{"formula": "InGaN2", "sg": "Pmc21", "case": "(010) surface, ending in N over Ga, from the bulk band edges", "xc": "r²SCAN", "ionization potential [eV]": 6.05}
{"formula": "orthorhombic ordered Mg0.25Hg0.75Te(100)", "sg": "Pmn2_1, No. 31", "case": "terminated by MgHgTe2 over Hg2Te2, from the bulk band edges", "xc": "HSE", "ionization potential [eV]": 5.41}
{"formula": "triclinic C8H7NdO9(011)", "sg": "P-1, No. 2", "case": "terminated by H over half a layer of H and O, from the bulk band edges", "xc": "HSE", "remark": "4f levels left out", "ionization potential [eV]": 7.42}
{"formula": "diopside (CaMgSi2O6)", "sg": "C2/c, No. 15", "case": "(110) slab, terminated by O over Mg, from the bulk band edges", "xc": "HSE", "ionization potential [eV]": 8.55}
{"formula": "tetragonal ordered MgTe0.75Se0.25(100)", "sg": "P-4m2, No. 115", "case": "terminated by Mg2TeSe over Mg2Te2, from the bulk band edges", "xc": "HSE", "ionization potential [eV]": 6.24}
{"formula": "Ba2Ca(HPO4)2(H2PO4)2", "sg": "P21/c", "case": "(011) surface, ending in H (out of BaHO2) over BaO2 (out of BaHO2) and HO, from the bulk band edges", "xc": "HSE", "ionization potential [eV]": 7.50}
{"formula": "Na3Fe(CO3)(PO4)", "sg": "P21/m", "case": "(010) surface, ending in half a plane of Na over O, from the bulk band edges", "xc": "r²SCAN+U", "ionization potential [eV]": 3.65}
{"formula": "monoclinic Cs4PbO3(100)", "sg": "P2_1, No. 4", "case": "terminated by Cs over Cs and O, from the bulk band edges", "xc": "HSE", "ionization potential [eV]": 2.15}
{"formula": "monoclinic Ba2NbF8(130)", "sg": "Cm, No. 8", "case": "terminated by F over F, from the bulk band edges", "xc": "HSE", "ionization potential [eV]": 5.45}
{"formula": "C18H20N4NiO6", "sg": "P-1", "case": "(1-10) surface, ending in H (out of H2O) over H, half a plane of C, C, H (out of CH), C, H, C (out of CH), H, half a plane of C, CO, H, HO (out of H2O) and N, from the bulk band edges", "xc": "r²SCAN+rVV10", "ionization potential [eV]": 4.83}
{"formula": "NiCr2S4", "sg": "C2/m", "case": "(30-1) surface, ending in 2 S over NiCr2, from the bulk band edges", "xc": "r²SCAN", "ionization potential [eV]": 5.73}
{"formula": "tetragonal PdSi3P4(110)", "sg": "I-42m, No. 121", "case": "terminated by Si2P2 over PdSiP2, from the bulk band edges", "xc": "HSE", "ionization potential [eV]": 5.24}
{"formula": "Bi2O(SO4)2", "sg": "P-1", "case": "(010) surface, ending in O over half a plane of O, half a plane of O and Bi, from the bulk band edges", "xc": "r²SCAN", "ionization potential [eV]": 8.45}
{"formula": "CaLaPS", "sg": "R3m", "case": "(10-17) surface, ending in half a plane of S over La, from the bulk band edges", "xc": "r²SCAN+rVV10", "ionization potential [eV]": 4.49}
{"formula": "rhombohedral Ba3SrIrO6(02-21)", "sg": "R-3c, No. 167", "case": "terminated by O (out of BaSrO2) over O, Ba, Ir, Ba, O, O, BaSrO2 and O, from the bulk band edges", "xc": "HSE", "ionization potential [eV]": 3.86}
{"formula": "monoclinic C12H6Br2Cu2FeN8(100)", "sg": "C2/c, No. 15", "case": "terminated by Cu over C, from the bulk band edges", "xc": "HSE", "ionization potential [eV]": 5.81}
{"formula": "PbZrO3", "sg": "I4/mcm", "case": "(001) surface, ending in PbO over ZrO2, from the bulk band edges", "xc": "r²SCAN", "ionization potential [eV]": 5.63}
{"formula": "cubic ordered In0.75Ga0.25Sb(100)", "sg": "P-43m, No. 215", "case": "terminated by half a layer of In over 2 Sb, from the bulk band edges", "xc": "HSE", "ionization potential [eV]": 4.52}
{"formula": "monoclinic Ag2HgGeTe2Se2(110)", "sg": "C2, No. 5", "case": "terminated by half a layer of Hg over Se, from the bulk band edges", "xc": "HSE", "ionization potential [eV]": 5.27}
{"formula": "hexagonal Na2O2(10-10)", "sg": "P-62m, No. 189", "case": "terminated by Na over 2 O, Na and Na2O2, from the bulk band edges", "xc": "r²SCAN", "ionization potential [eV]": 3.77}
{"formula": "rhombohedral LaSb5O12(0001)", "sg": "R-3m, No. 166", "case": "terminated by half a layer of La over Sb, from the bulk band edges", "xc": "HSE", "ionization potential [eV]": 6.71}
{"formula": "In7GaO12", "sg": "C2/c", "case": "(110) surface, ending in InO3 over 2 In, from the bulk band edges", "xc": "r²SCAN", "ionization potential [eV]": 6.24}
{"formula": "perovskite CsCdF3(210)", "case": "terminated by half a layer of CsF over CdF2, from the bulk band edges", "xc": "HSE", "ionization potential [eV]": 7.48}
{"formula": "rhombohedral ordered Ca2Ge0.5Si0.5(0001)", "sg": "R-3m, No. 166", "case": "terminated by Ca over Si, from the bulk band edges", "xc": "HSE", "ionization potential [eV]": 3.13}
{"formula": "orthorhombic Na5WO4N(100)", "sg": "Cmc2_1, No. 36", "case": "terminated by 2 Na over 2 O, from the bulk band edges", "xc": "r²SCAN", "ionization potential [eV]": 3.55}
{"formula": "monoclinic Mg4MnO5(31-2)", "sg": "C2/m, No. 12", "case": "terminated by Mg4MnO5 over Mg4MnO5, from the bulk band edges", "xc": "HSE", "ionization potential [eV]": 4.30}
{"formula": "monoclinic Ca3IrO6(001)", "sg": "P2_1/c, No. 14", "case": "terminated by O over O and CaIr, from the bulk band edges", "xc": "r²SCAN", "ionization potential [eV]": 5.13}
{"formula": "tetragonal Hg3BeS4(110)", "sg": "I-42m, No. 121", "case": "terminated by S over 2 Hg, from the bulk band edges", "xc": "HSE", "ionization potential [eV]": 6.41}
{"formula": "orthorhombic Sr4Mn3O10(001)", "sg": "Cmce, No. 64", "case": "terminated by half a layer of O over SrMnO2, from the bulk band edges", "xc": "HSE", "ionization potential [eV]": 7.19}
{"formula": "monoclinic CsGaTe2(11-1)", "sg": "C2/c, No. 15", "case": "terminated by Cs over Te and Cs2Te2, from the bulk band edges", "xc": "HSE", "ionization potential [eV]": 4.87}
{"formula": "YCo(CN)6", "sg": "P63/mmc", "case": "(11-20) surface, ending in 2 C over 2 N and YCoC2N2, from the bulk band edges", "xc": "HSE", "ionization potential [eV]": 7.59}
{"formula": "Ba2AgTeO6", "sg": "I4/m", "case": "(101) surface, ending in O over Ba, O and O, from the bulk band edges", "xc": "r²SCAN", "ionization potential [eV]": 5.46}